HSE12s gives hexagonal Mg7Zn (space group No. 187) (uniaxially strained by -1% along [1-100]) (remark: doubtful) a density of states within about 0.2 eV of the Fermi level of 0.316 states/eV per atom.
r2SCAN predicts that tetragonal Re2IrNi3Ga2 (space group No. 115) (cell parameters taken from Mn2IrNi3Ga2) has a density of states within about 0.2 eV of the Fermi level of 1.006 states/eV per atom.
PBEsol predicts that hexagonal Ni2Ge (space group No. 189) (-1% (0001) biaxial strain) has a density of states within about 0.2 eV of the Fermi level of 0.361 states/eV per atom, an energy relative to the unstrained cell of 1.413 meV/atom and a mean in-plane stress, positive in tension of -2.002 GPa.
LDA predicts that cubic LuPt2Al (space group No. 225) (cell parameters taken from ScPt2Al) has a density of states within about 0.2 eV of the Fermi level of 0.408 states/eV per atom and a mean Fermi velocity of 8.201 10⁵ m/s.